Simulation summary

crystal, space group, system, theory, remark, net spin moment of the cell [μB], largest spin moment on one atom [μB]
rhombohedral MgLa2SiO6, No. 148, "copper incorporated on the magnesium sublattice (CuMg), 1 in 7", PBEsol, -, 1, 0.639
monoclinic In2Ga2P3As, No. 8, "lead incorporated on the indium sublattice (PbIn) (next to 4 P), 1 in 8", PBEsol, doubtful, 0.383, 0.052
4H-ZnS, -, "titanium incorporated on the zinc sublattice (TiZn) (site 2 of 2), 1 in 16", PBEsol, -, 1.938, 1.319
trigonal MgCd5S4Te2, No. 156, "antimony incorporated on the tellurium sublattice (SbTe) (next to 4 Cd), 1 in 8", r2SCAN, "doubtful: the moment doesn't fit the electron count, so bands are partly filled on this k-mesh", 0.556, 0.169
In2Al3N5, R3m, "Er substituting for In (site 2 of 2), 1 in 6", PBEsol, -, 3, 2.843
monoclinic KGeH3, No. 6, "antimony incorporated on the germanium sublattice (SbGe), 1 in 6", r2SCAN+D3(BJ), -, 1, 0.108
trigonal TaMo3Se6Te2, No. 156, "scandium incorporated on the molybdenum sublattice (ScMo) (site 2 of 3), 1 in 9", HSE06, "doubtful: the run may have ended in a false, metastable or unconverged electronic or spin state", 0.331, 0.242
orthorhombic AgCNS, Pnnm, "Mo substituting for Ag, 1 in 8", PBEsol, -, 3, 1.283
monoclinic CrPO5, No. 9, "neutral missing oxygen atom (VO) (site 2 of 5), 28-atom cell", PBEsol, -, 6, 1.971
monoclinic Hg3ZrSe2Br6, No. 14, "aluminum incorporated on the mercury sublattice (AlHg) (site 1 of 2), 16.7% Al", r2SCAN, -, 1, 0.634
triclinic Y7RuO12, No. 1, middle pair, r2SCAN, -, 2, 0.734
tetragonal HfSnO4, No. 119, "neutral missing hafnium atom (VHf), 30-atom cell", r2SCAN, -, 4, 0.683
rhombohedral Ca3CoMnO6, No. 167, "neutral missing oxygen atom (VO), 44-atom cell", PBEsol, -, 24, 2.863
LiMoS2, P-1, "N substituting for S (site 3 of 4), 1 in 24", PBEsol, -, 1, 0.461
orthorhombic RbLiCl2, No. 63, "selenium incorporated on the chlorine sublattice (SeCl) (4-fold site), 1 in 24", r2SCAN, -, 1, 0.607
Na2SnF6, P-31m, "Hg substituting for Na, 1 in 6", PBEsol, doubtful, 0.481, 0.155